## diamond (carbon), substitutional F atom, charge state q = 0, spin S = 1/2
r²SCAN + T-matrix and Boltzmann transport results
remark: this method missed its lab check; leaves out scattering by the defect's spin or reorientation
critical defect density nc for a 10% loss of lattice thermal conductivity (LTC) at 300 K: 1.7e+18 cm⁻³
critical defect density nc for a 50% loss of lattice thermal conductivity (LTC) at 300 K: 2.4e+19 cm⁻³

## monoclinic (P21/c) HfO2 with N on 1.56% of the anion sites and F on 1.56% of the anion sites, Hf₃₂O₆₂NF periodic cell, no epitaxial constraint, relaxed lattice
r²SCAN+rVV10 results
effective coordination number of F: 2.9
average bond distance of F to its bonded neighbors: 2.205 Å

## [Ru(C₂H₄NO₂)(H₂O)₄]²⁺(aq), octahedral, doublet, ligand bound by 1 amine N and 1 carboxyl O; ligand, in any protonation state: glycinate
B3LYP-D4/C-PCM with no outer waters results
highest ν_harm: 3792 cm-1

## InGaZnO4 in P2/m, Li on Zn's site next to a vacancy of O, with its cations ordered, on the O site with 3 In + 1 Zn neighbours at a mean 2.12 Å, net spin 0 μB at charge +1 and 1 μB at charge 0, in a metastable form at charge +1
HISS results
remark: one charge is never the lowest (negative U); such barriers missed their lab check, and real ones can be far lower
classical electron trapping barrier from configuration-coordinate potential energy curves, defect charge +1 before capture: 0.09 eV
hole capture barrier Eb (classical, CCD, initial charge state q = 0): 1.51 eV